Calculated properties

Q: What does r2SCAN give for TbZrB4 (space group P6/mmm) (remark: 4f moments left out)?
A: The magnetization M is 0.00 μB/atom.

Task: estimate the r2SCAN result for Sr3Ga2P4 (space group C2/c).
Answer: magnetization M 0.00 μB/atom

Task: estimate the r2SCAN+U result for K2TiO3 (space group Cmcm).
Answer: magnetization M 0.00 μB/atom

Task: estimate the r2SCAN+D4 result for ZrTe3 (space group P2_1/m).
Answer: magnetization M 0.00 μB/atom

Q: What does r2SCAN+U+rVV10 give for Ba2CuO2I (space group P2_1/m)?
A: The magnetization M is 0.00 μB/atom.

Task: estimate the r2SCAN result for Ba2Pd6As5 (space group I4/mmm).
Answer: magnetization M 0.00 μB/atom

Q: What does r2SCAN+D4 give for ZnMoTeO6 (space group P2_12_12)?
A: The magnetization M is 0.00 μB/atom.

Task: estimate the r2SCAN+U result for LiWP2O7 (space group C2).
Answer: magnetization M 0.00 μB/atom